Computed values

Crystal & Symmetry & Case & Method & Wavenumber of the lowest-lying optical phonon at the Brillouin zone centre (negative if imaginary) [cm-1] \\
\hline
SrTiO3 & P21/m & - & r2SCAN & 62.76 \\
Al$_{2}$GeN$_{4}$Zn & I-42m & - & BEEF-vdW & 189.2 \\
ordered Cs$_{0.5}$Rb$_{1.5}$TlAgTe$_{2}$ & Pm & at the lattice parameters of CsRb$_{3}$Tl$_{2}$In$_{2}$Te$_{4}$ & PET-OMat-S (machine-learned potential) & 12.58 \\
IrNb$_{3}$Ru$_{2}$ & P4/mmm & - & PET-OMat-S (machine-learned potential) & 55.76 \\